Calculated properties

When the Si(OSiH3)(SiH3)2-H + H2O2 + NH3 reaction in water oxidizing the Si-H bond (cluster model of silicon's native oxide) (nonconcerted oxidation, 3 additional explicit H₂O, 1 M preformed etchant complex) is calculated with ωB97M-V/C-PCM//B3LYP-D4 (remark: this method missed its lab check; probably too high, as this functional overestimates saddles with a long O-O bond), the Δ‡G at 25 °C (greatest increase from the reactants or any preceding local minimum) is 83.8 kJ/mol and the log10 of the reaction rate per bond in 1/s from the Eyring equation at 25 °C with the preassociated etchant complex at 1 M is -1.9.
We ran ωB97M-V/SMD//B3LYP-D4 on the third intermediate in the aqueous cleavage of the Ge-O bond of Ge(OH)3-OGe(OH)3 (a cluster model of GeO2) by acid hydrolysis with H3O⁺ (6 further explicit waters, etchant at 1 mol/L, associative path; at this point: adduct) and found that its Ge-O WBO (bond to leaving group) is 0.31, its intrinsic atomic orbital (IAO) charge on the Ge center is 1.75 e and its IAO-derived partial atomic charge on the O being displaced is -0.80 e.
When a free-standing 1H-WSe2 monolayer with one top-face Se monovacancy and a single Ar atom on the sheet (saddle-point configuration for penetration) is calculated with HSE06-D3(BJ) on r2SCAN+rVV10 geometries (remark: bonds of the sheet break open; new bonds form within the sheet), the theoretical occupied–unoccupied gap at the Brillouin-zone centre (80-atom periodic sheet) is 0.71 eV.
We ran rev-vdW-DF2 on an adlayer of vtms on Al/Cu-terminated θ-CuAl2(101) (1.41 nm² cell, vtms: vinyltrimethylsilane, SiC5H12) and found that its φ (coverage 2.8 nm⁻²) is 4.03 eV and its mean atoms-in-molecules (Bader) net charge per adsorbate at 2.8 per square nanometre is -1.20 e.
We ran PBEsol on the band of the skeletal bend at CH bonded to two C and Hf (the lower in wavenumber of 2 such; 4 modes per cell) at the reacting site after the step O-Hf(C5H5)2Cl* + H2O → O-Hf(C5H5)2(OH)* + HCl (earlier: HfCp2Cl2 binds at O-H and loses Cl as HCl) on α-cristobalite SiO2(101) surface with 4.9 single silanol groups per nm² (lateral cell size 1.6 nm²) (remark: not checked against measurements; another conformer than in r2SCAN+rVV10; the product may have lower forms; rough, from few k-points) and found that its integrated IR absorption intensity per cell, summed over both in-plane polarisations is 8.6 km/mol.
When PtF6 + AlI3 → PtF5I + AlFI2 (gas-phase ligand exchange) is calculated with ωB97M-V on a saddle from the learned potential OrbMol-v2 (remark: not checked against measurements; DFT didn't confirm this saddle; strong spin-orbit coupling is left out), the transition-state electronic energy relative to the separated reactants, triplet path is -230.4 kJ/mol.
We ran harmonic transition-state theory on optB88-vdW//rev-vdW-DF2 on the reaction CH3CH(CH3)OH* → CH3CH(CH3)O* + H* on Ru(0001) precovered with 5.9 Cl per nm² (1.02 nm² cell) (remark: the same calculation in rev-vdW-DF2 missed its lab check on clean surfaces' barriers; any barrier to entering the layer is left out; may be too fast, as any rise to the separated fragments isn't counted) and found that its log10 of the unblocked reaction probability per gas-surface encounter at 300 °C (no blocking by the layer) is -2.2.
When the reaction cyclo[CCHCHCHCH]* → cyclo[CCCHCHCH]* + H* on Al-terminated Ni2Al3(10-11) is calculated with r2SCAN+rVV10//rev-vdW-DF2 (remark: not checked against measurements), the reaction energy with each species adsorbed separately is -0.53 eV.
We ran r2SCAN+rVV10 on single Sr atom on free-standing monolayer 1H-MoSe2 with a V_MoSe3 vacancy complex (one Mo and three neighbouring Se, cut from the upper face) (relaxed adsorption geometry, approach from above, periodic sheet of 77 atoms) and found that its HOMO energy relative to the vacuum level on the atom's side is -4.39 eV and its lowest unoccupied eigenvalue aligned to the electrostatic vacuum potential on the atom's side is -4.01 eV.
We ran r2SCAN on HSE06 geometries on the Zr–Ba complex (Zr_Hf–Ba_Hf) in m-HfO2 (charge -1, spin 1/2, about C1 symmetry, nucleus: Ba with 8 O at 2.38 to 3.28 Å, part of the defect, 4.43 Å from the atom with the most spin) (remark: this charge is never the stable one) and found that its ¹³⁷Ba quadrupole coupling constant CQ is -120 MHz and its Voronoi spin population of the atom is 0.025 electrons.
We ran PBEsol on HSE06 geometries on Cr on In's site in bixbyite In2O3 [Ia-3] (charge +2, spin 1/2, on the In site with 6 O at a mean 2.19 Å, about C2 symmetry) and found that its total net spin on chromium atoms is 1.00 electrons, its total net spin on indium atoms is 0.03 electrons and its total net spin on oxygen atoms is -0.03 electrons.
We ran r2SCAN+rVV10 on an O atom (in C4O4W; bonded to C, and to Co of the surface) of the adsorbed product of the step W(CO)5* → W(CO)4* + CO* (earlier: W(CO)6 dissociates at its bond to CO) on pristine Co(0001) (at a coverage of 1.19/nm²) (remark: the product may have lower forms) and found that its interatomic distance between bonded O and C atoms is 1.21 angstrom, its adsorbate–surface O–Co bond length is 2.13 angstrom and its Δz above the uppermost heavy atom of the adsorbate-free surface is 2.1 angstrom.